Calculated properties

| compound | symmetry | case | method | remark | result |
|---|---|---|---|---|---|
| two-atom system of uncharged C and Os in free space | - | lowest-lying state found, measured from the free-atom dissociation limit | scalar-relativistic CCSD(T) | not checked against measurements; lacks spin-orbit coupling, which matters here | interaction energy (1.4 Å apart) -3.380 eV; interaction energy (1.5 Å apart) -5.357 eV |
| O-site N dopant in a-InGaZnO₄ | - | oxygen position formerly bound to one zinc (1.91 Å) and three indium atoms (2.09, 2.18, 2.27 Å) | r²SCAN | a learned potential made the glass; not checked against measurements, and a related check on crystals missed; the RPA puts such levels lower in energy; one site in one model | transition level below conduction band (+1/-1) 1.28 eV |
| YAl₃N₄ | Cm, #8 | Si on the Y site (Si_Y), alloy with ordered site occupancies | DD-RSH-CAM | - | distance from the Si atom to its nearest neighbour, N (charge +1) 1.75 Å; displacement of the Si atom from the lattice site (charge +1) 0.03 Å |
| HfO₂ (monoclinic, (001) orientation) on SiO₂ (amorphous) | - | Si atom (bonded to 3 O at 1.70 to 1.75 Å and 1 Hf at 2.90 Å; 1.4 Å from the defect's centre; 0.6 Å into the amorphous SiO2 from the interface) at an O vacancy (charge -1; spin moment 1 μB; 0.2 Å into the monoclinic HfO2 from the interface) in a stack | r²SCAN ΔSCF on HSE06 geometries | atoms' shifts narrowly missed their lab check; one small model of the interface; the mean of any spin-split line; the frozen core made Si's shifts 12% too large in test molecules | core-level Si 2p binding-energy shift (relative to the mean line inside the amorphous SiO2 without the defect) -2.60 eV |
| metathesis reaction TiBr₄ + BH₃ → TiHBr₃ + BH₂Br in the gas phase | - | - | collision-limit rate theory on PBE0-D3(BJ)//ωB97X-D3(BJ) | not checked against measurements; no saddle was found, and the real rate may be far lower | log10 of an upper bound on the rate constant in cm³ molecule⁻¹ s⁻¹ (100 °C, high-pressure limit) -19.6; log10 of an upper bound on the rate constant in cm³ molecule⁻¹ s⁻¹ (200 °C, high-pressure limit) -17.0; log10 of an upper bound on the rate constant in cm³ molecule⁻¹ s⁻¹ (300 °C, high-pressure limit) -15.3; log10 of an upper bound on the rate constant in cm³ molecule⁻¹ s⁻¹ (400 °C, high-pressure limit) -14.1 |
| α-cristobalite SiO₂(101) terminated by 4.9 non-geminal single silanol groups per nm² | - | reaction O-H* + BCl3 → O-BCl2* + HCl (first ligand exchange), cell cross-section 1.63 nm² parallel to the surface | transition-state theory on ωB97M-V//r²SCAN+rVV10 | r2SCAN+rVV10 missed its lab check on barriers; a lower path may exist; other bonds change too | log10 of the rate of crossing the barrier in s⁻¹ (from the gas at 1 Torr, per free site, 100 °C) 4.0; log10 of the rate of crossing the barrier in s⁻¹ (from the gas at 1 Torr, per free site, 200 °C) 3.2; log10 of the rate of crossing the barrier in s⁻¹ (from the gas at 1 Torr, per free site, 300 °C) 2.7; log10 of the rate of crossing the barrier in s⁻¹ (from the gas at 1 Torr, per free site, 400 °C) 2.4 |
| monoclinic HfO2(010) between Mo(110) electrodes | - | Mo atom (bonded to 1 O at 2.32 Å, 8 Mo at 2.57 to 3.19 Å and 1 Hf at 3.46 Å; in the electrode's outer plane) in a stack | r²SCAN | one small model of the interface | Bader charge of Mo (ground state) -0.04 e |
| β-Si₃N₄ | P6₃/m, #176 | B on the Si site (B_Si), charge -1, Cs symmetry, local vibrational mode: the 3rd highest of 3, mostly of atoms other than the defect's B, in a phonon gap | r²SCAN | its lab check passed, but had no case like this; may lie within the host's longitudinal optical band | harmonic wavenumber 775 cm-1 |
| Ru₂B₃ | P6₃/mmc, #194 | DFT-r2SCAN optimised crystal structure | HSE | - | product ρλ of resistivity and mean free path (constant mean free path, along a) 13.1 ×10⁻¹⁶ Ω m²; product ρλ of resistivity and mean free path (constant mean free path, along c) 19.6 ×10⁻¹⁶ Ω m²; product ρλ of resistivity and mean free path (constant mean free path, from the conductivity's mean over directions) 14.7 ×10⁻¹⁶ Ω m² |
| dissociation of adsorbed CH₃CHCHCH₂ into adsorbed CH₂CHCHCH₂ and H on Mo(110) | - | - | harmonic transition-state theory on rev-vdW-DF2 | this method missed its lab check on barriers | log10 of the forward rate constant in s⁻¹ (200 °C) 10.8; log10 of the forward rate constant in s⁻¹ (300 °C) 11.2; log10 of the forward rate constant in s⁻¹ (400 °C) 11.6; log10 of the backward rate constant in s⁻¹ (300 °C, per site at unit coverages) 5.7 |
| displacement of H₂O from [Ru(NH₃)₃(H₂O)₃]³⁺ by NH₃ to form [Ru(NH₃)₄(H₂O)₂]³⁺ in aqueous solution | - | - | r²SCAN-D4/SMD//B3LYP-D4 with 12 explicit outer waters | the same calculation in ωB97M-V/SMD missed its lab check; the method's mean absolute error on like measurements is 1.9 log units | log10 of the binding constant at 25 °C 8.3 |
| subsurface interstitial O under the Si-terminated TaSi2(10-12) surface | - | 1.0 O atoms/nm², most stable site 2.15 to 4.3 Å deep | rev-vdW-DF2 | - | height of O above the clean surface's top atoms -3.06 Å; distance from O to the nearest Si 1.70 Å; distance from O to the nearest Ta 2.02 Å; Bader charge of O -1.44 e |